{"formula": "α-cristobalite SiO2 cut along the (101) plane and hydroxylated to 4.9 Q³ Si–OH groups per nm²", "case": "etch step (*CH2)(*O)2SiF + HF(g) + NH3(g) → (*CH2)(*O)SiF2 + *OH + NH3(g) (HF breaking the Si-O back bond, with NH3 as the proton's relay; CH2 in place of one of the site's O neighbours), simulation cell of 1.63 nm²", "xc": "HSE06-D3(BJ)//r2SCAN+rVV10 with a CCSD(T) cluster correction", "remark": "r2SCAN+rVV10 missed its lab check on barriers; a lower adsorbed state, with the proton already passed, may exist", "activation barrier relative to the adsorbed reactants [eV]": 1.05}
{"formula": "chlorine-covered silicon (001) 2×1 surface", "case": "reaction GeH4(g) + Cl* → H* + GeH3Cl(g) (exchange with a surface group; the two bonds swap partners) at a surface Si atom, A = 2.36 nm² per surface cell", "xc": "ωB97M-V//r2SCAN+rVV10", "remark": "not checked against measurements", "activation barrier relative to the adsorbed state [eV]": 1.66, "ΔE‡ measured from the infinitely separated reactants [eV]": 1.52, "backward barrier from the adsorbed products [eV]": 1.44, "maximum uphill energy along the full pathway through desorption, from any state to any later one [eV]": 1.66}